DFT results

* orthorhombic NiFe (Cmmm, No. 65), (010) slab, 5.4-Å-thick slab: PET-OMat-S (machine-learned potential) surface energy 2.38 J/m²
* AlSb, (110) slab, 13.1-Å-thick slab: GGA-PBE (remark: doubtful: it includes the strain energy of another functional's geometry) surface energy 0.58 J/m²
* tetragonal Ba$_{2}$HfO$_{4}$ (I4/mmm, No. 139), (001) slab, 6.8-Å-thick slab: SevenNet-l3i5 (machine-learned potential) surface energy 0.49 J/m²
* hübnerite (MnO4W), (001) slab, 10.0 Å thick layer: GGA-PBE (remark: doubtful: it includes the strain energy of another functional's geometry) surface energy 0.94 J/m²
* rhombohedral ordered In$_{0.6}$Ga$_{0.4}$P$_{0.4}$As$_{0.6}$ (R3m, No. 160), (11$\bar{2}$0) slab, 6.2-Å-thick slab: DFT-LDA (remark: doubtful: it includes the strain energy of another functional's geometry) surface energy 0.77 J/m²
* ferroelectric LiNbO$_{3}$, (11$\bar{2}$0) slab, 5.2-Å-thick slab: PET-OMat-S (machine-learned potential) surface energy 0.81 J/m²
* rhombohedral TiCrC$_{2}$ (R$\bar{3}$m, No. 166), (11$\bar{2}$0) slab, 7.3-Å-thick slab: PET-OMat-S (machine-learned potential) surface energy 2.51 J/m²
* hcp Pb (P63/mmc), (0001) surface, 11.7 Å film: GGA-PBEsol surface energy 0.32 J/m² [measured: Pb (Fm-3m): mean surface energy 0.56 J/m² (generally measured just below the melting point)]
* monoclinic ordered Sn$_{0.5}$Si$_{2.5}$C (Cm, No. 8), (010) slab, 7.1-Å-thick slab: GGA-PBE surface energy 1.12 J/m²
* orthorhombic Ta$_{2}$O$_{5}$ (Cmmm, No. 65), (010) slab, 6.6-Å-thick slab: GGA-PBE surface energy 0.62 J/m²
* monoclinic OsSbSe (P2$_{1}$/c, No. 14), (010) slab, 12.6-Å-thick slab: GGA-PBE (remark: doubtful: it includes the strain energy of another functional's geometry) surface energy 1.07 J/m²
* monoclinic TaVO$_{5}$ (P2$_{1}$/m, No. 11), (010) slab, 9.3-Å-thick slab: r²SCAN surface energy 0.79 J/m²
* rhombohedral CsAsF$_{6}$ (R$\bar{3}$, No. 148), (11$\bar{2}$0) slab, 7.4-Å-thick slab: GGA-PBEsol surface energy 0.11 J/m²
* trigonal Li$_{3}$LaBi$_{2}$ (P$\bar{3}$m1, No. 164), (10$\bar{1}$0) slab, 16.2-Å-thick slab: LDA (VWN) (remark: doubtful: it includes the strain energy of another functional's geometry) surface energy 0.96 J/m²
* rhombohedral ordered Hg$_{0.4}$Zn$_{0.6}$S (R3m, No. 160), (11$\bar{2}$0) slab, 5.9-Å-thick slab: rev-vdW-DF2 (remark: doubtful: it includes the strain energy of another functional's geometry) surface energy 0.43 J/m²
* orthorhombic Ti$_{2}$HfCN$_{2}$ (Imm2, No. 44), (010) slab, 6.5-Å-thick slab: r²SCAN surface energy 1.62 J/m²
* InN, (11$\bar{2}$0) slab, 5.3-Å-thick slab: GGA-PBE (remark: doubtful: it includes the strain energy of another functional's geometry) surface energy 1.35 J/m²
* rhombohedral GaAlO$_{3}$ (R$\bar{3}$, No. 148), (11$\bar{2}$0) slab, 4.9-Å-thick slab: GGA-PBEsol (remark: doubtful: it includes the strain energy of another functional's geometry) surface energy 1.89 J/m²
* HfO2 (P42/nmc), (101) surface, 11.9 Å film: GGA-PBE surface energy 1.13 J/m²
* monoclinic ordered AlP$_{0.5}$As$_{0.25}$Sb$_{0.25}$ (Cm, No. 8), (010) slab, 6.1-Å-thick slab: GGA-PBEsol (remark: doubtful: it includes the strain energy of another functional's geometry) surface energy 0.81 J/m²
* Ta2CAl (R-3m), (11-20) surface, 4.6 Å film: GGA-PBEsol surface energy 2.77 J/m²
* NbMnN (I41md), (110) surface, 4.5 Å film: PET-OMat-S (machine-learned potential) surface energy 1.72 J/m²
* monoclinic ordered Sc$_{0.5}$In$_{0.5}$N (C2/m, No. 12), (100) slab, 14.5-Å-thick slab: PET-MAD-S 1.6+D3(BJ) (machine-learned potential) surface energy 2.64 J/m²
* PdAu (R-3m), (11-20) surface, 7.2 Å film: EAM (force field) surface energy 1.43 J/m²